Simulation summary

compound & symmetry & functional & remark & ΔE_f [eV atom⁻¹] \\
\hline
Mo2Co3Si4 & Imm2 & PBEsol & - & -0.42 \\
GaCdCuS₃ & Cm & r2SCAN+D4 & - & -0.76 \\
Sn₄AuPd₂ & R3̄m & r2SCAN+SOC & doubtful: it includes the strain energy of another functional's geometry & -0.34 \\
Ti2NbMo5 & I4/mmm & PET-OMAD-S (machine-learned potential) & - & -0.10 \\
Sb₄S₂SeTe₃ & Cm & r2SCAN+rVV10 & doubtful: it includes the strain energy of another functional's geometry & -0.19 \\
Al₃CuLiNiZr₃ & P6̄2c & PBEsol & - & -0.40 \\
Nb₂HfSi₂ & P4/mbm & r2SCAN+SOC & doubtful: it includes the strain energy of another functional's geometry & -0.81 \\
Na₂CsF₃ & Immm & SOGGA & doubtful: it includes the strain energy of another functional's geometry & -2.63 \\
Pt₃NiGe₂ & Pmc2₁ & PBEsol & - & -0.33 \\
RhAuO₂ & P6₃/mmc & PBEsol & doubtful: two programs disagree under PBEsol & -0.53 \\
Ni₄Pt₄Co & I4/mmm & HSE06 & doubtful: it includes the strain energy of another functional's geometry & -0.29 \\
NbAs2 & C2/m & MS2 & doubtful: it includes the strain energy of another functional's geometry & -0.63 \\
SnMg₄GeO₈ & Cm & WC & doubtful: it includes the strain energy of another functional's geometry & -2.29 \\
NbHf₃N₄ & C2/c & r2SCAN & - & -1.82 \\
Ga₂Co₂Ge & P3̄m1 & OFR2 & doubtful: it includes the strain energy of another functional's geometry & -0.26 \\
Al₄V₈CN₃ & P3̄m1 & PBEsol & - & -0.82 \\
ZnCdCaNAs & P2₁/m & r2SCAN & - & -0.52 \\
Co₃IrNb₂ & P6₃/mmc & HSE06 & doubtful: it includes the strain energy of another functional's geometry & 0.13 \\
CdPb₄S₅ & Immm & HSE06 & - & -0.55 \\
RhCa₂ & I4/mcm & PET-OMat-S (machine-learned potential) & - & -0.34 \\
PtFeCr₂Zr₈ & C222 & PBEsol & - & -0.15 \\
Sn₂In₂Ag₃ & C2/m & PET-MAD-S 1.6 (machine-learned potential) & - & 0.06 \\
Al₈P₅Bi₂As & Pm & PBEsol+D3(BJ) & doubtful: it includes the strain energy of another functional's geometry & -0.26 \\
CuNiSbS3 & P212121 & PET-OMat-S (machine-learned potential) & - & -0.31 \\